First-principles data

When Ti4GaC2O in P-6m2 is calculated with HISS, the density of states within about 0.2 eV of the Fermi level is 0.263 states/eV per atom.
When Cs4Au2BiP in Amm2 is calculated with rSCAN (remark: doubtful: it includes the strain energy of another functional's geometry), the energy of formation is -0.52 eV/atom.